Simulation summary

r2SCAN+rVV10 run on YSbSe in I4/mmm, No. 139 finished: minimum Sb–Sb interatomic distance = 2.91 angstrom, closest Y–Se contact distance = 2.91 angstrom
r2SCAN run on Sr3RhTiO7 in I4mm, No. 107 finished: Rh magnetic moment = 0.58 Bohr magnetons
r2SCAN+U run on SrCaCr(PO4)2 in P-1, No. 2 finished: C44 = 49.2 GPa, C55 = 38.3 GPa, C66 = 28.2 GPa, C14 = 5.4 GPa, C15 = 17.8 GPa, C16 = 8.0 GPa
r2SCAN+rVV10 run on Ca2Sn2Bi3 in C2/m, No. 12, Sn-119 Moessbauer spectrometry finished: δ(Sn) relative to CaSnO3 or SnO2 = 2.36 mm/s, Sn Mössbauer ΔE_Q = -1.06 mm/s, electric field gradient V_zz at Sn = 12.3 ×10²¹ V/m², quadrupole asymmetry parameter for tin = 0.48
r2SCAN run on Ce2Ni7P4 in Pmn21, No. 31 finished: C11 = 250 GPa, C12 = 103 GPa, C13 = 106 GPa, C22 = 240 GPa, C23 = 101 GPa, C33 = 241 GPa
r2SCAN run on SrNi2Ir in R-3m, No. 166 finished: interband contribution to ε_2 at 3 eV = 9.8, interband contribution to ε_2 at 5 eV = 4.9
r2SCAN+rVV10 run on Cs5P2I2 in Cmce, No. 64 finished: mean atoms-in-molecules (AIM) charge on Cs = 0.74 e, mean atoms-in-molecules (AIM) charge on P = -1.04 e, mean atoms-in-molecules (AIM) charge on I = -0.80 e
r2SCAN+rVV10 run on CaSn2Sb in P4/mmm, No. 123, Sn-119 Moessbauer spectrometry finished: δ(Sn) relative to CaSnO3 or SnO2 = 2.70 mm/s, Sn Mössbauer ΔE_Q = 1.05 mm/s, electric field gradient V_zz at Sn = -11.3 ×10²¹ V/m², quadrupole asymmetry parameter for tin = 0.87